Calculations on Cl_O (site 2 of 3) in monoclinic WPO5 [C2/c] (1 of 20 replaced) with WC yield a DOS within ~0.4 eV of EF of 0.419 states/eV per atom.
Calculations on V_Ge (q = 0) (site 2 of 2) in tetragonal BaIr4Ge6 [I-42m] (calculated in a cell of 33 atoms) with HSE06 yield a DOS within ~0.4 eV of EF of 0.197 states/eV per atom.
With HSE06, we obtain for tetragonal Ti8AgPdZn2 [I4/mmm] a DOS within ~0.4 eV of EF of 0.429 states/eV per atom and a mixing energy relative to Ti4AgZn and Ti4PdZn in the P4/mmm structure of 4.627 meV/atom.
With r2SCAN, we obtain for tetragonal TaPt4Zn3 [P4/mmm] a DOS within ~0.4 eV of EF of 0.319 states/eV per atom.
Calculations on triclinic TaV5Nb [P-1] with PBEsol yield a DOS within ~0.4 eV of EF of 1.488 states/eV per atom and a mixing energy relative to Ta6Nb and V6Nb in the R-3 structure of 25.68 meV/atom.
Calculations on Hf6Nb12Al11Hg [Amm2] with OFR2 yield a DOS within ~0.4 eV of EF of 0.711 states/eV per atom.
Calculations on Mo_V in hexagonal Ti7V3Si6 [P-62m] (1 of 6 replaced) with LDA yield a DOS within ~0.4 eV of EF of 0.879 states/eV per atom, a spin polarisation of the electronic states near the Fermi level of 4.46 % and a maximum atom-resolved spin moment of 0.613 μB.
With vdW-DF-C09, we obtain for trigonal MgLaPt2Al2 [P-3m1] a DOS within ~0.4 eV of EF of 0.575 states/eV per atom.
Calculations on monoclinic Y2Zn5Si [P21/m] with r2SCAN+SOC yield a DOS within ~0.4 eV of EF of 0.327 states/eV per atom.
Calculations on Br_Se (next to 3 Mo) in orthorhombic TiMo3Se6Te2 [Imm2] (1 of 12 replaced) with rVV10 yield a DOS within ~0.4 eV of EF of 0.376 states/eV per atom.
With r2SCAN, we obtain for Al substituting for Ru in CaNi2RuO6 [R3] (1 in 4) (remark: doubtful: the cells may differ in a second way, such as a distortion that only some of them made, so their differences needn't come from the stated change) a DOS within ~0.4 eV of EF of 0.160 states/eV per atom and a spin polarisation of the electronic states near the Fermi level of -3.20 %.
With r2SCAN, we obtain for Sr_Ba (q = 0) in trigonal Ba3Sr3AgZn2 [P31m] (calculated in a cell of 27 atoms) a DOS within ~0.4 eV of EF of 1.142 states/eV per atom.
With TM, we obtain for Lu_Hf in cubic HfTiF6 [Fm-3m] (1 of 4 replaced) a DOS within ~0.4 eV of EF of 0.379 states/eV per atom, a spin polarisation of the electronic states near the Fermi level of 98.89 %, a total magnetization of the cell of 6.999 μB and a maximum atom-resolved spin moment of 1.548 μB.
Calculations on cubic MnIrCoGe [F-43m] with GAM yield a DOS within ~0.4 eV of EF of 0.326 states/eV per atom, a spin polarisation of the electronic states near the Fermi level of 50.45 % and a maximum atom-resolved spin moment of 3.543 μB.
With r2SCAN, we obtain for V_Pd (q = 0) (site 5 of 5) in tetragonal MgMnPd14 [P4/mmm] (calculated in a cell of 32 atoms) a DOS within ~0.4 eV of EF of 1.065 states/eV per atom, a spin polarisation of the electronic states near the Fermi level of -11.17 % and a maximum atom-resolved spin moment of 4.306 μB.
Calculations on triclinic TaW4S8Se2 [P1] with rVV10 (remark: doubtful: the average over energy may be far from the value at the Fermi level itself, and can even change the other way) yield a DOS within ~0.4 eV of EF of 0.263 states/eV per atom.
With r2SCAN+SOC, we obtain for Mg substituting for Nb in Nb4O5 [P42/nmc] (1 in 16) a DOS within ~0.4 eV of EF of 0.291 states/eV per atom.
Calculations on Hf3Ti3Al2 [Pmmm] with LDA yield a DOS within ~0.4 eV of EF of 1.010 states/eV per atom.
With r2SCAN, we obtain for Ge_Al (14-fold site) in monoclinic V2Al3 [C2/m] (dopant: Ge, 5.56%) (remark: doubtful: the average over energy may be far from the value at the Fermi level itself, and can even change the other way) a DOS within ~0.4 eV of EF of 0.409 states/eV per atom.
Calculations on V_Se (q = 0) (3-fold site) in monoclinic Te3Se4 [C2/m] (calculated in a cell of 35 atoms) with rVV10 (remark: doubtful: the cells may differ in a second way, such as a distortion that only some of them made, so their differences needn't come from the stated change) yield a DOS within ~0.4 eV of EF of 0.398 states/eV per atom.
Calculations on Fe_Cr (q = 0) (next to 4 Al and 4 Cr) in cubic Cr2FeAl [F-43m] (calculated in a cell of 32 atoms) with r2SCAN (remark: doubtful) yield a DOS within ~0.4 eV of EF of 0.751 states/eV per atom, a spin polarisation of the electronic states near the Fermi level of -74.49 %, a total magnetization of the cell of 8.634 μB and a maximum atom-resolved spin moment of 3.026 μB.
With mBEEF, we obtain for Hf_Sc (next to 3 N) in rhombohedral Sc8CN3 [R-3m] (1 of 16 replaced) a DOS within ~0.4 eV of EF of 0.579 states/eV per atom.
With PBEsol, we obtain for tetragonal Fe4Co2SnSi [P-4m2] a DOS within ~0.4 eV of EF of 0.736 states/eV per atom, a spin polarisation of the electronic states near the Fermi level of -15.88 %, an isotropic shear modulus μ (Hill approximation) of 84.99 GPa, a Hill-averaged Young's modulus of 225.3 GPa, a C11 of 359.9 GPa and a C12 of 95.56 GPa.
With MS-PBEl, we obtain for Pd2Au12AlIn [Cmmm] a DOS within ~0.4 eV of EF of 0.335 states/eV per atom.
Calculations on V_Co (q = 0) in tetragonal CoPtNi3Al3 [P4mm] (calculated in a cell of 32 atoms) with r2SCAN yield a DOS within ~0.4 eV of EF of 0.680 states/eV per atom.
With r2SCAN+SOC, we obtain for Pd substituting for Si in orthorhombic PtSi [Pnma] (1 in 16) a DOS within ~0.4 eV of EF of 0.214 states/eV per atom.
Calculations on mcbirneyite (Cu3V2O8) with PBEsol yield a DOS within ~0.4 eV of EF of 0.319 states/eV per atom, a spin polarisation of the electronic states near the Fermi level of -37.30 % and a maximum atom-resolved spin moment of 0.505 μB.
Calculations on Zn_Pd (11-fold site) in tetragonal NbPd5Al [P4/mmm] (1 of 20 replaced) with optB88-vdW yield a DOS within ~0.4 eV of EF of 0.731 states/eV per atom.
Calculations on Al_Sr (q = 0) in tetragonal Sr2Pt4AlSi3 [P-4m2] (calculated in a cell of 30 atoms) with PBEsol yield a DOS within ~0.4 eV of EF of 0.476 states/eV per atom.
Calculations on Au_Zn (next to 4 Sc, 3 Zn and 4 Zr) in rhombohedral Sc2Zr3Zn2 [R3m] (1 of 8 replaced) with PBEsol (remark: doubtful: the average over energy may be far from the value at the Fermi level itself, and can even change the other way) yield a DOS within ~0.4 eV of EF of 0.775 states/eV per atom.
With HSE06, we obtain for Zn_In (site 1 of 3) in cubic Au4In7Bi [P-43m] (1 of 14 replaced) a DOS within ~0.4 eV of EF of 0.302 states/eV per atom.
With OFR2, we obtain for a neutral Kr interstitial in Ti2Ta2GeSi [P4mm] (24-atom cell) a DOS within ~0.4 eV of EF of 0.563 states/eV per atom.